compound & case & method & remark & core-level In 3d binding-energy shift (relative to its element's mean in the defect-free film) [eV] \\
\hline
InGaZnO$_4$ in the amorphous state & In atom (with a share of the trapped electrons; neighbours O at 2.11, 2.18, 2.49 and 2.52 Å; nearest metal Ga at 2.72 Å; 3.25 Å from the defect) at interstitial H (charge -1; as a hydroxyl; nearest metals Ga at 2.6 Å, Zn at 2.6 Å, Zn at 2.7 Å, In at 3.0 Å and Ga at 3.2 Å) & HSE06 ΔSCF on r2SCAN geometries & not checked against measurements; a learned potential made the glass; it may ionize in a larger cell; metals trap two of the electrons, and in HSE06 such forms are almost never as stable as charge +1; includes a lasting rearrangement of the glass; without the cell's charged background, about 0.2 eV higher per unit of positive charge & -0.84 \\